First-principles data

With HSE06, we obtain for a sulfur atom occupying a carbon lattice site next to a vanadium atom occupying a silicon lattice site in 4H-SiC (4H polytype, charge +1, spin 1, on the quasi-cubic site of C and the quasi-cubic site of Si, about C3v symmetry, nucleus: V with 4 C at 1.98 to 2.48 Å and 1 S at 2.31 Å, part of the defect and with the most spin) (remark: transition-metal guests' couplings missed their lab check; the orbital term is left out, and may be large) a principal ⁵¹V hyperfine value (smallest in size) of -11.7 MHz, a principal ⁵¹V hyperfine value (middle in size) of -136 MHz, a principal ⁵¹V hyperfine value (largest in size) of -136 MHz and a core-polarization part of the isotropic ⁵¹V hyperfine coupling of -220 MHz.